DFT results

r2SCAN+rVV10//rev-vdW-DF2 run on reaction Ru(CH2CHCH2)2(cod)* → Ru(CH2CHCH2)(CH2CHCH)(cod)* + H* on Ru(0001) precovered with 7.5 CO per nm², 1.59 nm² cell, cod: 1,5-cyclooctadiene (remark: the same calculation in rev-vdW-DF2 missed its lab check on clean surfaces' barriers) finished: forward activation barrier from the adsorbed reactant = 0.65 eV
transition-state theory on HSE06-D3(BJ)//r2SCAN+rVV10 run on clean (001) surface of GaAs in the c(4×4)β structure, reaction SbH3(g) → SbH2* + H* (dissociative adsorption) at the two atoms of one dimer (bare As and bare As), the dimer is the middle one of its block, 1.28 nm² cell (remark: r2SCAN+rVV10 missed its lab check on barriers) finished: log10 r (r in s⁻¹ per free site), from the gas phase at 1 Torr and 400 °C = -4.4, log10 r (r in s⁻¹ per free site), from the gas phase at 1 Torr and 550 °C = -3.0, log10 r (r in s⁻¹ per free site), from the gas phase at 1 Torr and 700 °C = -2.0, log10 of the rate constant in s⁻¹ from the adsorbed state at 400 °C = 1.9, log10 of the rate constant in s⁻¹ from the adsorbed state at 550 °C = 3.8, log10 of the rate constant in s⁻¹ from the adsorbed state at 700 °C = 5.2
HSE06 on r2SCAN geometries run on In2O3 in the amorphous phase, O atom (neighbours In at 2.14 Å (which has 5 O), In at 2.21 Å (6 O), In at 2.37 Å (6 O), In at 2.46 Å (5 O), In at 2.65 Å (4 O); 2.51 Å from the defect) at an O vacancy holding one H (charge 0; as H on metal; the missing O was bonded to 4 In; nearest metals In at 2.4 Å, In at 2.5 Å, In at 2.5 Å, In at 2.5 Å and In at 2.6 Å) (remark: a learned potential made the glass; it may ionize in a larger cell; this form is never the stable one in HSE06) finished: s contribution to the local spin moment in the PAW sphere = 0.007 electrons, p component of the local spin magnetization in the PAW sphere = 0.088 electrons
transition-state theory on rev-vdW-DF2//r2SCAN+rVV10 run on hydroxylated Al2O3(0001) of the α phase, with 15.3 bridging OH groups per nm², reaction O-H* + GeCl4 → O-GeCl3* + HCl (first ligand exchange), 1.37 nm² cell (remark: r2SCAN+rVV10 missed its lab check on barriers) finished: log10 of the barrier-crossing rate in s⁻¹ per vacant site from the gas phase at 100 °C and 1 Torr = -0.7, log10 of the barrier-crossing rate in s⁻¹ per vacant site from the gas phase at 200 °C and 1 Torr = -0.3, log10 of the barrier-crossing rate in s⁻¹ per vacant site from the gas phase at 300 °C and 1 Torr = 0.0, log10 of the barrier-crossing rate in s⁻¹ per vacant site from the gas phase at 400 °C and 1 Torr = 0.2, log10 of the rate constant (s⁻¹) for reaction from the adsorbed state at 100 °C = 5.2, log10 of the rate constant (s⁻¹) for reaction from the adsorbed state at 200 °C = 6.6
PBEsol run on AlAs (aluminium arsenide) (F-43m), in shear on (111) along [-1-12], other stresses relaxed (remark: the same calculation in r2SCAN missed its lab check; in r2SCAN an instability sets in before the peak) finished: theoretical shear strength at the first true-stress peak = 9.83 GPa
LAK on r2SCAN geometries run on Ga2O3 in the amorphous phase, Ga atom (bonded to 6 O; 3.44 Å from the defect) at an O vacancy holding two H (charge 0; as two H on metals; the missing O was bonded to 3 Ga; nearest metals Ga at 1.8 Å, Ga at 1.9 Å, Ga at 2.0 Å, Ga at 2.8 Å and Ga at 3.2 Å) (remark: such values missed their lab check; a learned potential made the glass) finished: quadrupole interaction constant C_Q of the ⁷¹Ga nucleus = 15.7 MHz
RPBE on r2SCAN+rVV10 geometries run on In on free-standing pristine graphene under +6% biaxial strain (tensile) (remark: not checked against measurements) finished: ΔE‡ for passage through the sheet, relative to the landing site = 9.41 eV
LAK on r2SCAN geometries run on InGaZnO4 in the amorphous phase, O atom (bonded to 1 Ga and 2 Zn; 2.63 Å from the defect) at an O vacancy with one H 2.1 Å away (charge -1; as H on metal; the missing O was bonded to 1 Ga and 2 Zn; the metals nearest to the vacant site are Zn at 1.4 Å, Ga at 1.6 Å, Zn at 2.8 Å, Zn at 3.4 Å and Zn at 3.6 Å) (remark: such values missed their lab check; a learned potential made the glass; metals trap two of the electrons, and in HSE06 such forms are almost never as stable as charge +1) finished: ¹⁷O quadrupole coupling C_Q (eQV_zz/h) = 5.29 MHz
PBEsol run on an α-In2Se3-type monolayer of Ga2Se2Te (Se-Ga-Te-Ga-Se from the bottom), relaxed from a polar start, fourfold metal below and sixfold above (remark: not checked against measurements; rough, as the gap is nearly or fully closed; the polar form is unstable; another form is lower than the polar one; a negative gap means that bands overlap) finished: computed energy band gap = -0.04 eV
rev-vdW-DF2 on r2SCAN+rVV10 geometries run on one O atom on free-standing monolayer h-BN with a four-atom hole (one N and its three neighbours) whose 6 rim atoms are replaced by O, at the transition state for passing through (remark: the top is that of leaving the landing site, not of the opening itself; changing places with one of the sheet's atoms may be far easier) finished: net spin magnetisation = 2 Bohr magnetons
RPBE at r2SCAN's lattice run on C (carbon) (Fd-3m), substitutional S dopant neighboring a substitutional S dopant, charge +2, C3v symmetry finished: average S–C bond length (3 bonds) for the defect S atom closer to its nearest C = 1.662 Å, mean bond length d_S–C over 3 bonds of the defect S whose shortest bond to C is the longer of the two = 1.680 Å
HSE06 run on stibnite (diantimony trisulfide), C in an interstitial position (remark: a lower state may be missing; this method missed its lab check) finished: upper limit of the stable charge-state range = 4 e, lowest stable defect charge state = -2 e